Relaxed structures from a DFT study of these cases:
- a 2-atom Mn cluster on monolayer 1T-SnS2
- a single Mn adatom on monolayer 1T-SnS2
- a 3-atom Mn cluster on monolayer 1T-SnS2

They can include metastable forms and reference structures, such as a clean host or a free molecule. Learned potentials proposed many of the starting structures, and made any amorphous part.

A slab (MnS32Sn16, net moment 5 μB), relaxed in r2SCAN+rVV10:
49
Lattice="14.6212 0 0 7.3106 12.6623 0 0 0 21.4" pbc="T T F"
S 3.655 2.36 1.82
S 8.921 11.48 1.826
S 13.01 11.481 1.824
S 7.308 2.108 2.029
S 10.966 2.123 2.019
S 14.624 2.107 2.029
S 5.488 5.289 2.021
S 9.149 5.271 2.02
S 12.782 5.27 2.019
S 16.443 5.29 2.021
S 7.303 8.432 2.025
S 10.965 8.446 2.033
S 14.629 8.432 2.023
S 18.277 8.442 2.011
S 16.462 11.605 2.022
S 20.092 11.605 2.023
Sn 3.655 0 2.685
Sn 10.966 0.003 3.491
Sn 5.49 3.184 3.481
Sn 9.146 3.17 3.495
Sn 12.786 3.17 3.494
Sn 16.442 3.185 3.481
Sn 7.313 6.33 3.492
Sn 10.966 6.322 3.497
Sn 14.619 6.33 3.491
Sn 18.276 6.342 3.484
Sn 9.126 9.481 3.489
Sn 12.806 9.481 3.486
Sn 16.458 9.492 3.485
Sn 20.095 9.492 3.487
Sn 14.641 12.659 3.483
Sn 21.912 12.66 3.485
S 3.656 4.21 4.94
S 7.32 10.558 4.945
S 14.613 10.558 4.943
S 9.152 1.053 4.952
S 12.779 1.054 4.953
S 7.315 4.233 4.952
S 10.966 4.22 4.968
S 14.617 4.234 4.951
S 5.472 7.392 4.96
S 9.129 7.374 4.956
S 12.803 7.375 4.954
S 16.459 7.392 4.959
S 18.276 10.541 4.96
S 1.637 1.167 5.066
S 5.673 1.166 5.065
S 10.967 10.33 5.072
Mn 3.655 0 5.315

A slab (MnS32Sn16, net moment 4 μB), relaxed in PBEsol:
49
Lattice="14.5828 0 0 7.2914 12.629 0 0 0 21.3437" pbc="T T F"
S 3.645 2.289 1.817
S 8.954 11.485 1.818
S 12.92 11.484 1.817
S 7.291 2.105 2.018
S 10.937 2.112 2.013
S 14.583 2.105 2.019
S 5.476 5.271 1.994
S 9.12 5.259 2.013
S 12.754 5.259 2.013
S 16.398 5.271 1.995
S 7.287 8.409 1.994
S 10.937 8.42 2.018
S 14.587 8.409 1.995
S 18.228 8.42 1.983
S 16.417 11.578 1.994
S 20.04 11.579 1.995
Sn 3.646 0 2.666
Sn 10.937 0.005 3.485
Sn 5.487 3.193 3.477
Sn 9.126 3.164 3.501
Sn 12.748 3.164 3.502
Sn 16.387 3.193 3.477
Sn 7.296 6.312 3.485
Sn 10.937 6.301 3.501
Sn 14.578 6.312 3.485
Sn 18.228 6.326 3.469
Sn 9.092 9.437 3.477
Sn 12.782 9.437 3.477
Sn 16.416 9.466 3.469
Sn 20.041 9.466 3.469
Sn 14.623 12.628 3.477
Sn 21.833 12.628 3.477
S 3.646 4.197 4.94
S 7.302 10.53 4.94
S 14.572 10.531 4.94
S 9.13 1.05 4.968
S 12.743 1.05 4.969
S 1.716 1.114 5.022
S 5.575 1.114 5.021
S 7.297 4.225 4.968
S 10.937 4.21 4.987
S 14.577 4.225 4.969
S 5.466 7.369 4.952
S 9.103 7.354 4.968
S 12.77 7.354 4.969
S 16.409 7.369 4.952
S 10.937 10.401 5.022
S 18.228 10.521 4.952
Mn 3.646 0 5.201

A slab (MnS32Sn16, net moment 4 μB), relaxed in rev-vdW-DF2:
49
Lattice="14.7316 0 0 7.3658 12.7579 0 0 0 21.5616" pbc="T T F"
S 3.683 2.312 1.828
S 9.049 11.604 1.825
S 13.051 11.603 1.827
S 7.369 2.128 2.044
S 11.049 2.135 2.04
S 14.728 2.129 2.044
S 5.533 5.325 2.021
S 9.214 5.312 2.04
S 12.884 5.312 2.04
S 16.565 5.325 2.021
S 7.362 8.493 2.02
S 11.049 8.501 2.043
S 14.736 8.493 2.021
S 18.414 8.505 2.009
S 16.585 11.697 2.021
S 20.244 11.697 2.021
Sn 3.682 -0.001 2.673
Sn 7.408 0 3.513
Sn 11.049 0.004 3.522
Sn 14.689 0 3.513
Sn 5.545 3.226 3.514
Sn 9.219 3.196 3.537
Sn 12.879 3.196 3.537
Sn 16.552 3.227 3.514
Sn 7.37 6.377 3.523
Sn 11.049 6.366 3.537
Sn 14.728 6.377 3.523
Sn 18.414 6.391 3.506
Sn 9.186 9.531 3.512
Sn 12.912 9.532 3.513
Sn 16.584 9.562 3.506
Sn 20.245 9.562 3.506
S 9.223 1.06 5.016
S 12.873 1.06 5.016
S 3.683 4.242 4.985
S 7.371 4.268 5.016
S 11.049 4.253 5.033
S 14.726 4.268 5.016
S 5.519 7.445 5
S 9.197 7.43 5.016
S 12.901 7.43 5.016
S 16.578 7.445 4.999
S 7.375 10.637 4.984
S 14.722 10.637 4.985
S 18.415 10.626 5
S 1.729 1.128 5.077
S 5.637 1.128 5.077
S 11.048 10.502 5.076
Mn 3.683 0 5.233

A slab (Mn2S32Sn16, net moment 2 μB), relaxed in r2SCAN+rVV10:
50
Lattice="14.6212 0 0 7.3106 12.6623 0 0 0 21.4" pbc="T T F"
S 15.038 1.972 0.44
S 16.418 5.461 1.828
S 3.794 2 1.938
S 12.784 5.404 1.925
S 10.898 2.031 2.012
S 5.513 5.281 2.028
S 9.123 5.281 2.038
S 19.994 11.56 2.003
S 7.279 2.102 2.113
S 14.613 8.445 2.112
S 18.289 8.442 2.113
S 7.315 8.473 2.126
S 10.944 8.49 2.095
S 9.218 11.532 2.055
S 12.779 11.61 2.153
S 16.466 11.62 2.158
Sn 14.597 0.44 2.273
Sn 16.227 3.082 2.368
Sn 12.676 3.309 3.212
Sn 9.093 3.174 3.526
Sn 3.666 6.253 3.538
Sn 7.298 6.311 3.538
Sn 10.945 6.361 3.493
Sn 3.622 0.028 3.622
Sn 7.304 0.002 3.604
Sn 10.998 0.017 3.637
Sn 5.428 3.204 3.577
Sn 14.633 6.295 3.564
Sn 5.481 9.443 3.613
Sn 9.136 9.476 3.626
Sn 12.801 9.499 3.588
Sn 16.446 9.484 3.572
Mn 14.687 2.178 4.316
S 3.572 4.181 4.849
S 11.02 4.19 4.875
S 5.475 1.073 5.046
S 9.152 1.088 5.046
S 7.325 4.223 5.015
S 5.463 7.323 5.017
S 9.162 7.315 5.014
S 12.772 7.368 4.995
S 16.464 7.362 4.994
S 14.619 4.292 5.11
S 14.632 10.544 5.065
S 18.311 10.549 5.051
S 10.949 10.554 5.063
S 1.909 1.137 5.227
S 7.306 10.197 5.237
S 12.794 1.096 5.275
Mn 7.372 12.457 5.436

A slab (Mn2S32Sn16, net moment 2 μB), relaxed in PBEsol:
50
Lattice="14.5828 0 0 7.2914 12.629 0 0 0 21.3437" pbc="T T F"
S 14.956 2.049 0.58
S 16.361 5.456 1.839
S 3.78 1.994 1.885
S 12.761 5.405 1.92
S 10.86 2.028 1.952
S 5.498 5.283 2.006
S 9.1 5.281 2.03
S 9.19 11.487 2.014
S 19.95 11.522 1.973
S 7.272 2.094 2.069
S 14.574 8.409 2.12
S 18.244 8.438 2.103
S 7.295 8.457 2.132
S 10.916 8.463 2.101
S 12.76 11.562 2.113
S 16.413 11.577 2.121
Sn 14.566 0.433 2.337
Sn 16.236 3.106 2.552
Sn 12.675 3.266 3.132
Sn 5.42 3.184 3.518
Sn 9.078 3.168 3.502
Sn 3.646 6.253 3.51
Sn 7.278 6.299 3.541
Sn 10.92 6.333 3.508
Sn 3.633 0.017 3.55
Sn 7.285 0.004 3.58
Sn 10.953 0.011 3.575
Sn 14.594 6.273 3.589
Sn 5.467 9.435 3.62
Sn 9.114 9.459 3.635
Sn 12.767 9.468 3.595
Sn 16.402 9.458 3.58
Mn 14.61 2.146 4.358
S 3.488 4.118 4.76
S 11.022 4.146 4.848
S 5.456 1.074 5.017
S 9.128 1.087 5.021
S 7.288 4.199 4.999
S 5.439 7.299 5.025
S 9.131 7.299 5.033
S 12.734 7.342 5.025
S 16.433 7.342 5.017
S 18.253 10.54 5.049
S 1.852 1.121 5.148
S 14.61 4.211 5.124
S 10.926 10.548 5.058
S 14.592 10.528 5.066
S 12.792 1.068 5.211
S 7.287 10.246 5.247
Mn 7.342 12.469 5.311

A slab (Mn2S32Sn16, net moment 2 μB), relaxed in rev-vdW-DF2:
50
Lattice="14.7316 0 0 7.3658 12.7579 0 0 0 21.5616" pbc="T T F"
S 15.096 2.023 0.524
S 3.822 2.038 1.927
S 12.888 5.459 1.933
S 16.545 5.502 1.867
S 10.958 2.049 1.972
S 9.291 11.605 2.029
S 20.138 11.632 1.982
S 7.333 2.124 2.115
S 5.554 5.336 2.057
S 9.189 5.336 2.056
S 11.033 8.549 2.116
S 14.724 8.496 2.138
S 18.424 8.502 2.138
S 12.89 11.684 2.14
S 16.573 11.691 2.146
S 7.369 8.541 2.156
Sn 14.705 0.412 2.332
Sn 16.351 3.108 2.47
Sn 12.785 3.304 3.158
Sn 9.166 3.203 3.547
Sn 11.031 6.402 3.536
Sn 3.668 0.025 3.591
Sn 7.358 0.005 3.622
Sn 11.058 0.008 3.609
Sn 5.473 3.23 3.603
Sn 3.693 6.306 3.591
Sn 14.746 6.331 3.618
Sn 7.355 6.365 3.589
Sn 16.567 9.55 3.613
Sn 12.9 9.565 3.625
Sn 5.518 9.525 3.651
Sn 9.212 9.557 3.659
Mn 14.763 2.173 4.366
S 3.59 4.198 4.897
S 11.134 4.196 4.893
S 5.511 1.077 5.08
S 9.225 1.095 5.073
S 7.385 4.25 5.068
S 5.511 7.396 5.088
S 9.232 7.383 5.077
S 12.866 7.415 5.063
S 16.59 7.417 5.07
S 14.741 10.633 5.114
S 18.44 10.647 5.095
S 11.036 10.656 5.102
S 1.874 1.151 5.196
S 14.768 4.252 5.16
S 12.923 1.087 5.261
S 7.365 10.359 5.275
Mn 7.423 12.603 5.392

A slab (Mn3S32Sn16, net moment 5 μB), relaxed in r2SCAN+rVV10:
51
Lattice="14.6212 0 0 7.3106 12.6623 0 0 0 21.4" pbc="T T F"
S 14.89 1.95 0.743
S 10.813 1.975 1.903
S 12.843 5.481 1.907
S 16.422 5.463 1.927
S 19.924 11.534 1.917
S 3.793 2.018 2.023
S 5.476 5.256 2.024
S 9.123 5.289 1.955
S 18.267 8.446 2.03
S 7.324 8.463 2.023
S 9.297 11.542 2.015
S 7.278 2.092 2.057
S 14.611 8.445 2.114
S 10.967 8.478 2.059
S 16.441 11.617 2.111
S 12.774 11.623 2.152
Sn 14.582 0.27 2.55
Sn 16.182 3.058 2.552
Sn 12.672 3.238 2.963
Sn 9.116 3.176 3.444
Sn 10.945 6.344 3.446
Sn 5.508 3.171 3.545
Sn 3.672 6.344 3.489
Sn 7.316 6.329 3.461
Sn 5.477 9.474 3.485
Sn 9.146 9.473 3.542
Sn 16.441 9.501 3.539
Sn 14.626 6.34 3.62
Sn 12.798 9.504 3.578
Sn 14.618 12.655 3.577
Sn 18.269 12.654 3.61
Sn 3.644 0.009 3.662
Mn 14.378 2.255 4.718
S 11.034 4.179 4.76
S 7.379 4.234 4.948
S 5.488 7.382 4.929
S 9.115 1.094 4.995
S 9.161 7.317 4.95
S 12.743 7.384 4.997
S 16.49 7.396 4.999
S 18.286 10.512 4.995
S 5.487 1.082 5.059
S 3.979 4.421 5.134
S 7.296 10.175 5.128
S 10.945 10.535 5.059
S 14.626 10.547 5.051
S 12.572 0.941 5.424
Mn 2.006 3.353 5.364
S 14.615 4.47 5.439
Mn 7.233 12.417 5.351
S 1.891 1.016 5.477

A slab (Mn3S32Sn16, net moment 5 μB), relaxed in r2SCAN+rVV10:
51
Lattice="14.6212 0 0 7.3106 12.6623 0 0 0 21.4" pbc="T T F"
S 9.138 11.938 0.733
S 9.138 5.257 1.949
S 7.109 8.377 1.908
S 11.167 8.377 1.908
S 12.943 11.483 1.924
S 19.954 11.483 1.925
S 7.285 2.114 2.017
S 10.992 2.114 2.018
S 3.638 2.28 2.021
S 14.638 2.28 2.022
S 16.449 11.593 2.025
S 5.445 5.259 2.056
S 12.832 5.259 2.056
S 14.618 8.43 2.118
S 18.28 8.43 2.118
S 16.449 5.251 2.156
Sn 7.534 12.486 2.548
Sn 10.742 12.485 2.548
Sn 9.138 9.365 2.967
Sn 7.309 6.31 3.442
Sn 10.967 6.31 3.441
Sn 7.331 0.007 3.481
Sn 10.945 0.007 3.481
Sn 5.498 3.187 3.537
Sn 9.138 3.173 3.453
Sn 12.778 3.188 3.539
Sn 16.449 9.488 3.541
Sn 14.629 6.332 3.582
Sn 18.268 6.332 3.582
Sn 12.801 9.494 3.625
Sn 20.096 9.494 3.625
Sn 1.828 3.151 3.662
Mn 9.138 11.346 4.726
S 9.138 7.472 4.758
S 9.138 1.065 4.922
S 7.358 4.275 4.943
S 10.918 4.276 4.943
S 5.507 7.341 5.002
S 12.77 7.34 5.002
S 14.653 10.586 4.998
S 18.245 10.586 4.998
S 5.821 1.241 5.127
S 12.455 1.241 5.128
S 3.682 4.208 5.061
S 14.595 4.208 5.061
S 16.449 7.394 5.055
Mn 3.925 0.047 5.37
Mn 14.352 0.048 5.373
S 7.098 10.408 5.44
S 11.178 10.406 5.439
S 1.828 1.113 5.482

A slab (Mn3S32Sn16, net moment 5.5 μB), relaxed in PBEsol:
51
Lattice="14.5828 0 0 7.2914 12.629 0 0 0 21.3437" pbc="T T F"
S 9.111 11.857 0.722
S 3.671 2.247 1.946
S 14.558 2.249 1.943
S 7.165 8.385 1.92
S 11.066 8.386 1.921
S 12.915 11.474 1.901
S 19.894 11.473 1.896
S 10.949 2.105 2.05
S 5.442 5.247 2.049
S 9.114 5.245 1.99
S 12.786 5.249 2.049
S 7.279 2.104 2.052
S 16.406 5.28 2.08
S 14.581 8.412 2.098
S 18.23 8.411 2.096
S 16.404 11.557 2.053
Sn 10.724 12.449 2.515
Sn 7.498 12.452 2.518
Sn 9.115 9.358 3.079
Sn 7.309 0.003 3.524
Sn 10.92 0.003 3.521
Sn 9.114 3.157 3.516
Sn 12.752 3.168 3.548
Sn 16.405 3.176 3.522
Sn 7.288 6.292 3.47
Sn 10.941 6.292 3.471
Sn 5.477 3.168 3.55
Sn 3.644 6.314 3.564
Sn 14.585 6.314 3.565
Sn 12.774 9.467 3.592
Sn 16.406 9.463 3.561
Sn 20.038 9.467 3.588
Mn 9.116 11.479 4.502
S 9.114 7.47 4.814
S 9.115 1.051 4.989
S 3.65 4.199 5.032
S 14.579 4.199 5.032
S 7.32 4.26 4.989
S 10.91 4.259 4.989
S 5.495 7.327 5.01
S 12.734 7.326 5.012
S 16.406 7.364 5.047
S 14.6 10.548 5.032
S 18.213 10.548 5.03
S 1.822 1.03 5.215
S 5.731 1.186 5.153
S 12.499 1.185 5.15
Mn 3.854 0.034 5.279
Mn 14.375 0.033 5.27
S 7.265 10.461 5.281
S 10.966 10.46 5.285

A slab (Mn3S32Sn16, net moment 5.5 μB), relaxed in rev-vdW-DF2:
51
Lattice="14.7316 0 0 7.3658 12.7579 0 0 0 21.5616" pbc="T T F"
S 9.207 11.917 0.799
S 7.244 8.475 1.943
S 11.171 8.474 1.944
S 13.048 11.589 1.921
S 20.097 11.589 1.92
S 3.7 2.27 1.967
S 14.715 2.27 1.967
S 9.207 5.306 1.998
S 7.352 2.129 2.053
S 11.063 2.129 2.053
S 5.498 5.309 2.068
S 12.916 5.309 2.068
S 16.573 5.323 2.117
S 14.73 8.495 2.117
S 18.416 8.495 2.117
S 16.573 11.682 2.062
Sn 7.568 12.585 2.58
Sn 10.847 12.584 2.58
Sn 9.207 9.457 3.116
Sn 7.385 0.009 3.537
Sn 11.029 0.009 3.537
Sn 9.207 3.196 3.521
Sn 7.365 6.357 3.501
Sn 11.049 6.357 3.501
Sn 5.532 3.204 3.567
Sn 12.882 3.204 3.568
Sn 16.573 3.2 3.583
Sn 14.735 6.378 3.6
Sn 18.411 6.378 3.6
Sn 12.909 9.565 3.624
Sn 16.573 9.561 3.583
Sn 20.237 9.565 3.624
Mn 9.207 11.556 4.637
S 9.207 7.532 4.86
S 9.207 1.068 5.009
S 7.397 4.301 5.017
S 11.017 4.301 5.017
S 3.696 4.244 5.081
S 14.718 4.244 5.081
S 5.547 7.407 5.052
S 12.867 7.407 5.053
S 16.573 7.444 5.091
S 14.752 10.661 5.064
S 18.394 10.661 5.064
S 5.801 1.21 5.186
S 12.614 1.209 5.186
Mn 3.913 0.031 5.377
Mn 14.501 0.032 5.379
S 1.842 1.031 5.365
S 7.29 10.55 5.382
S 11.124 10.549 5.382
